Simulation summary

RuNi4Al5 in P4/m, (101)-oriented surface, 10.7 Å slab; hybrid DFT (HSE06); vacuum work function: 4.54 eV
ZnMoO4 (zinc molybdenum oxide) in C2/c, free-standing 2D crystal, 1-layer; r2SCAN+rVV10; cleavage energy: 0.42 J/m²
Hf2TiAl3 in P63/mmc, (10-10)-oriented surface, 4.6 Å slab; DFT (r2SCAN); vacuum work function: 3.94 eV
VMoSi4 in Cmme; AM05; electronic density of states near the Fermi level (within about 0.4 eV): 0.315 states/eV per atom
TlSbF6 (thallium(I) hexafluoroantimonate) in C2/m, (100)-oriented surface, 7.6 Å slab; HSE12s (remark: doubtful: it includes the strain energy of another functional's geometry); specific surface energy: 0.05 J/m²
germanium-III, substitutional lithium (site 1 of 2), 1 out of 48; hybrid DFT (HSE06); calculated E_LUMO − E_HOMO: 0.000 eV
Ge2C in I41/amd, neutral Ge interstitial, 30-atom cell, C-rich; r2SCAN+rVV10 (remark: doubtful: it includes the strain energy of another functional's geometry); energy of formation: 1.87 eV
Ga6Al2N5P3 in Pm, neutral gallium monovacancy (site 4 of 6), 32-site supercell, all Δμ = 0 relative to the elemental phases; DFT (PBEsol) (remark: doubtful); energy of formation: 2.88 eV
Ni2GeO4 in Fd-3m, Pd substituting for Ni, 1 in 8; PBEsol+U (remark: doubtful: the moment doesn't fit the electron count, so bands are partly filled on this k-mesh); calculated maximum gap around the Fermi energy: 0.255 eV; calculated E_LUMO − E_HOMO: 0.000 eV
SrGa2Al in Pnma, (001) surface, 5.7 Å film; r2SCAN+SOC; electronic density of states near the Fermi level (within about 0.2 eV): 0.387 states/eV per atom
TlInCdGeSe4 in I222; DFT (PBEsol) (remark: doubtful: the gap is so narrow that the bands may be crossed or inverted); calculated electronic band gap: 0.04 eV
Sc4GeN3 in P63/mmc; r2SCAN+SOC; ΔH_f: -1.85 eV per atom